Crystal; Space group; System; Method; Remark; Result
monoclinic VPtSe2Te2; Cm, No. 8; spins up-up-down; TM; -; "density of states within about 0.4 eV of the Fermi energy 0.452 states/eV per atom; near-E_F spin polarization 10.90 %; largest single-site spin moment (m_max) 1.081 μ_B; E − E(FM start) 32.89 meV per V atom"
TiNi2Si3; I4/mmm; -; MS1; doubtful: it includes the strain energy of another functional's geometry; ΔH_f -0.45 eV/atom
monoclinic magnesium metagermanate; P2_1/m, No. 11; -3% uniaxial strain along [010]; r2SCAN meta-GGA; -; effective mass of electrons 0.39 mₑ
NiMgAs; F-43m; -; PBEsol+DMFT; -; "largest lasting magnetic moment of any d shell in the paramagnetic regime 0.075 μ_B; highest instantaneous on-site magnetic moment of the d electrons 0.917 μ_B; QP mass enhancement 1.242"
TlSbSeTe; R3m; -; DFT (PBEsol); -; atomic volume 29.9 A^3/atom
rhombohedral NbAg4; R-3m, No. 166; -; DFT (PBEsol); -; atomic volume 16.8 A^3/atom
trigonal Fe3Co4Pd3; P3m1, No. 156; -; optB86b-vdW; -; net magnetization 1.57 Bohr magnetons per atom
HfTiNi2Si2; R3m; -; DFT (PBEsol); -; effective mass of electrons 0.72 mₑ
cubic titanium disulfide; -; -2.4% uniaxial strain along [001]; r2SCAN meta-GGA; -; "elastic strain energy 2.420 meV atom⁻¹; longitudinal stress in uniaxial tension (+) or compression (−) -1.482 GPa"
Zn7S3Se4; Imm2; +1% biaxial strain in the (001) plane, other dimensions held; DFT (PBEsol); -; "hole effective mass (harmonic mean over directions) 0.298 mₑ; elastic strain energy 1.670 meV atom⁻¹; mean biaxial stress (tension positive) 1.464 GPa"
trigonal Mg4Zn2STe5; P3m1, No. 156; -; HSE03+SOC; -; atomic volume 24.1 A^3/atom
tetragonal Ba2LiAg3In4; P-4m2, No. 115; -; DFT (PBEsol); -; "optical reflectivity at a wavelength of 589 nm 66.34 %; n(589 nm) 1.544; extinction coefficient at 589 nm 3.446; n(193 nm) 0.763; extinction coefficient at 193 nm 1.563"